DFT (PBEsol) gives nitratine (sodium nitrate) (at 6 GPa) a dilatation ΔV/V of -13.68 %.

DFT (PBE) gives MgCd4O5 (R3m) a mean atomic volume of 15.9 A^3/atom.

PBE+D3 gives Ag3Zn3Ge2 (Pmm2) (+2.4% biaxial strain in the (001) plane) a DOS near E_F (about ±0.2 eV) of 0.350 states/eV per atom.

DFT (PBE) predicts that Li2Au3F6 (C2/m) has a mean atomic volume of 14.8 A^3/atom.

hybrid DFT (HSE06) predicts that a free-standing 2D crystal of hafnium diselenide has a calculated E_g of 1.34 eV.

DFT (PBEsol) predicts that eitelite Na2MgC2O6 (at 7.5 GPa) (remark: doubtful) has an orientationally averaged effective hole mass (harmonic average) of 5.805 m_0.

HSEsol gives LaCuSTe (P21/c) (-1.5% biaxial strain in the (010) plane) a calculated direct band gap of 0.991 eV.

SevenNet-l3i5 (machine-learned potential) predicts that LiNbO3-type zinc metastannate (R3c) has a mean atomic volume of 11.7 A^3/atom.